Calculations on dissociative electron attachment to gas-phase WF6 yielding F⁻ and WF5 with B2GP-PLYP-D3(BJ)//ωB97X-D3(BJ) (remark: not checked against measurements) yield a thermochemical threshold energy at 0 K of 1.71 eV.

With B2GP-PLYP-D3(BJ)//ωB97X-D3(BJ), we obtain for the gas-phase ion-pair formation e⁻ + Al(NEt2)3 → Al(NEt2)2⁻ + NEt2⁺ (rearranged) + e⁻ (remark: not checked against measurements) a thermochemical threshold energy at 0 K of 7.92 eV.